DFT results

crystal & symmetry & system & method & result \\
\hline
VS & #187 & cell parameters taken from NbS & r2SCAN-L & D(E) averaged from about 0.2 eV below to about 0.2 eV above E$_F$ 1.082 states/eV per atom; mean Fermi velocity ⟨v$_F$⟩ 2.610 10⁵ m/s \\
Au$_3$PS$_4$ & #215 & - & r2SCAN-L & D(E) averaged from about 0.2 eV below to about 0.2 eV above E$_F$ 0.100 states/eV per atom \\